Calculated properties

free pair of neutral vanadium and antimony atoms, lowest electronic state found, relative to the separate atoms by scalar-relativistic MP2 (remark: not checked against measurements) => interaction energy (0.6 Å apart) 1062.3 eV, interaction energy (0.7 Å apart) 613.3 eV, interaction energy (0.8 Å apart) 379.3 eV, interaction energy (0.9 Å apart) 247.3 eV, interaction energy (1 Å apart) 165.1 eV, interaction energy (1.1 Å apart) 109.9 eV
hydroxylated monoclinic ZrO₂(1̄11) with 4.5 bridging OH nm⁻², HfCl4 adsorbed on a full inhibitor layer of ethanol (bound by EtOH + OH* → C2H5O* + H2O; 4.5 per nm²), less one molecule per cell,, 1.33 nm² cell by transition-state theory on r2SCAN+rVV10 (remark: not checked against measurements; with estimated vibrations) => Arrhenius activation energy of molecular desorption (250 °C) 2.84 eV, log10 of the prefactor of molecular desorption in s⁻¹ (250 °C) 17.3, log10 of the rate constant of molecular desorption in s⁻¹ (150 °C) -16.6, log10 of the rate constant of molecular desorption in s⁻¹ (250 °C) -10.1, log10 of the rate constant of molecular desorption in s⁻¹ (350 °C) -5.7
a-InGaZnO₄, Zn atom (bonded to 5 O; 3.17 Å from the defect) at an O vacancy holding one H (charge -1; as H on metal; the missing O was bonded to 2 Ga and 1 Zn; nearest metals Zn at 1.6 Å, Ga at 1.8 Å, Ga at 1.9 Å, Zn at 3.2 Å and In at 3.3 Å) by LAK on r2SCAN geometries (remark: such values missed their lab check; a learned potential made the glass; it may ionize in a larger cell; metals trap two of the electrons, and in HSE06 such forms are almost never as stable as charge +1) => quadrupole coupling C_Q of ⁶⁷Zn 23.0 MHz
N on O's site in amorphous Ga2O3, at an O site originally bonded to Ga at 1.83 Å, Ga at 1.90 Å, Ga at 1.93 Å, Fermi level at the conduction band minimum, against ½N2 and ½O2 by HISS (remark: a learned potential made the glass; not checked against measurements, and a related check on crystals missed; one site in one model) => formation energy (charge +1) 6.87 eV, formation energy (charge -1) 2.95 eV
gallium zinc oxide (amorphous, 1 Ga per 1 Zn), Ga atom (neighbours O at 1.75, 1.83 and 1.83 Å; nearest metal Zn at 2.66 Å; 2.08 Å from the defect) at an O vacancy holding one H (charge 0; as H on metal; the missing O was bonded to 2 Ga and 2 Zn; nearest metals Zn at 1.9 Å, Ga at 2.1 Å, Ga at 2.1 Å, Zn at 2.3 Å and Zn at 3.2 Å) by r2SCAN (remark: a learned potential made the glass; this form is never the stable one in HSE06) => net s spin on the atom (in its PAW sphere) 0.022 electrons, net p spin on the atom (in its PAW sphere) 0.067 electrons, net d spin on the atom (in its PAW sphere) 0.021 electrons
amorphous Al₂O₃ with 7.2 OH groups/nm², Cl atom (bonded to Al of the surface) of reacted HCl (split into Cl (on Al) and H (on O)), coverage 0.90 per nm² by r2SCAN ΔSCF on r2SCAN+rVV10 geometries (remark: its lab check passed, but had no case like this; one small patch, and a learned potential made the glass; the surface is metastable, as it has a lower form; other products may be lower) => core-level Cl 2p3/2 binding energy (from the vacuum level of the adsorbate-free surface, calibrated to one measured line) 204.10 eV
pristine W(110), (tert-butylimido)tris(dimethylamido)tantalum adsorbed on a full inhibitor layer of butanethiol (bound by BuSH → C4H9* + S* + ½ H2; 2.7 per nm²), less one molecule per cell,, 1.48 nm² cell by rev-vdW-DF2//r2SCAN+rVV10 (remark: not checked against measurements; the inhibitors move aside, over an unknown barrier) => molecular adsorption energy (negative if bound) -0.77 eV
otherwise H-covered Si(001)-2×1, band of the rock of SiH3 bonded to Ge (4 modes per cell) at the reacting site after the step Si2H6(g) → SiH3* + SiH3* (at neighbouring atoms of two dimers in one row (bare Ge and bare Ge)), 2.4 nm² cell by rev-vdW-DF2 (remark: not checked against measurements; the product may have lower forms) => infrared intensity (per cell, field normal to the surface) 1.8 km/mol
Al(C2H5)2Cp adsorbed on Al-terminated Al3Ti(110) by rev-vdW-DF2 (remark: this method missed its lab check) => formation energy (against Al(C2H5)2Cp(g)) -1.11 eV, formation energy (against Al(s), CH4(g) and H2(g)) 7.52 eV
the aqueous cleavage of the Ga-P bond of Ga(OH)2(H2O)-PH2 (a cluster model of GaP) by water, 6 further explicit waters, in pure water, hydrolysis by ωB97M-V/C-PCM//B3LYP-D4 (remark: this method missed its lab check; the change with temperature is unreliable; the metal has fewer neighbors than in many solids, so may react far more easily than its film; the metal may hold too few waters; ωB97M-V's barriers on metals are below measured ones) => log10 of the Eyring rate per bond in s⁻¹ (80 °C, in pure water) 2.5, log10 of the Eyring rate per bond in s⁻¹ (160 °C, in pure water) 3.8
inward diffusion of H at the Al-terminated RuAl(100) surface, 1.4 H atoms/nm², from its most stable site on the surface to that up to 2.15 Å deep, no tunneling by rev-vdW-DF2 + harmonic transition-state theory (remark: not checked against measurements) => log10 of the rate constant in s⁻¹ (200 °C) -1.1, log10 of the rate constant in s⁻¹ (300 °C) 1.3, log10 of the rate constant in s⁻¹ (400 °C) 3.0
the reaction BH3* + F* → BH2* + HF* on Ru(0001) by RPBE//rev-vdW-DF2 => activation barrier from the separately adsorbed reactants 1.05 eV
gaseous Ir(PF3), name: (trifluorophosphine)iridium by ωB97X-D3(BJ) => Ir-P distance 2.052 Å
the aqueous cleavage of the Si-O bond of Si(OH)F2-OSiH3 (a cluster model of SiO2) by HF2⁻, 3 further explicit waters, etchant at 1 mol/L, associative path by ωB97M-V/SMD//B3LYP-D4 (remark: this method missed its lab check) => electronic energy of the reactant complex relative to the separated reactants -42.4 kJ/mol, electronic energy of the first transition state relative to the separated reactants (Si-F forms) -41.5 kJ/mol, electronic energy of the first intermediate relative to the separated reactants (adduct) -77.0 kJ/mol, electronic energy of the second transition state relative to the separated reactants (Si-F forms and H transfer) -46.0 kJ/mol, electronic energy of the second intermediate relative to the separated reactants (adduct) -71.7 kJ/mol, electronic energy of the third transition state relative to the separated reactants (H transfer) -72.3 kJ/mol
H₂F₃⁻ attack on a Si(OSiH₃)₃-OH cluster representing SiO₂ with Si–O bond rupture in aqueous medium, 3 further explicit waters, etchant at 1 mol/L, associative path by ωB97M-V/C-PCM//B3LYP-D4 (remark: this method missed its lab check) => Gibbs energy of the reactant complex relative to the separated reactants (25 °C) 33.2 kJ/mol, Gibbs energy of the first transition state relative to the separated reactants (Si-F forms and H transfer, 25 °C) 59.0 kJ/mol, Gibbs energy of the intermediate relative to the separated reactants (adduct, 25 °C) 32.7 kJ/mol, Gibbs energy of the second transition state relative to the separated reactants (Si-O breaks, 25 °C) 39.9 kJ/mol, Gibbs energy of the product complex relative to the separated reactants (25 °C) 8.7 kJ/mol
Ge-Si bond-breaking step in wet etching of SiGe (modeled by the Ge(SiH₃)₂F-SiH₃ cluster) by liquid water, 3 further explicit waters, in pure water, associative path by ωB97M-V/SMD//B3LYP-D4 (remark: this method missed its lab check; ωB97M-V's barriers for Ge and SiGe are far above those from measured etch rates) => Gibbs energy barrier at 25 °C (largest rise from the reactants or any minimum reached first) 166.2 kJ/mol, log10 of the Eyring rate per bond in s⁻¹ (25 °C, in pure water) -16.3
CoAl (Pm-3m), S trapped at a vacancy of Co, S next to 8 Al and 6 Co by r2SCAN (remark: run without spin, though r2SCAN would give the crystal moments; rough, from a coarse k-mesh) => relaxation volume 7.0 Å³
an adlayer of NH2 on Si-terminated CoSi2(111), 1.12 nm² cell by rev-vdW-DF2 (remark: the surface itself rearranges; at best metastable in rev-vdW-DF2) => work function (13.5 per nm²) 2.65 eV, mean Bader charge per adsorbate (13.5 per nm²) -0.72 e
lone Fe atom on a free-standing graphene sheet with a 555777-type double vacancy by rev-vdW-DF2 on r2SCAN+rVV10 geometries (remark: not checked against measurements; assumes that the spin changes freely) => barrier to pass through the sheet from where it lands 1.70 eV
amorphous phase of In-Ga-Zn-O with 1:1:4 cation stoichiometry, Ga atom (bonded to 4 O; 3.86 Å from the defect) at an O vacancy holding one H (charge -1; as H on metal; the missing O was bonded to 1 In and 3 Zn; nearest metals Zn at 1.6 Å, Zn at 1.8 Å, In at 2.0 Å, Zn at 2.1 Å and Zn at 3.5 Å) by LAK on r2SCAN geometries (remark: such values missed their lab check; a learned potential made the glass; it may ionize in a larger cell; metals trap two of the electrons, and in HSE06 such forms are almost never as stable as charge +1) => quadrupole coupling C_Q of ⁷¹Ga -15.4 MHz
gaseous OsOF2, name: difluorooxoosmium by ωB97M-V without VV10//ωB97X-D3(BJ) => dipole moment 0.88 D
wz-GaN with a cation-site Sc concentration of 33.3%, (0001) film at -2% biaxial strain, one quasi-random Ga32Sc16N48 cell, single domain by r2SCAN+rVV10 => clamped-ion piezoelectric constant e33 -1.00 C/m², internal-strain part of the piezoelectric constant e33 2.09 C/m², clamped-ion elastic constant C33 385 GPa
free pair of neutral tellurium and thallium atoms, lowest electronic state found, spin-unrestricted by scalar-relativistic Hartree-Fock (remark: unlike r2SCAN's) => net number of unpaired spins (0.9 Å apart) 3
H2 adsorbed on bare NiAl(110), coverage 1.08 per nm², intact by vdW-DF2 (remark: the same calculation in r2SCAN+rVV10 missed its lab check) => adsorption energy (negative if bound) -0.04 eV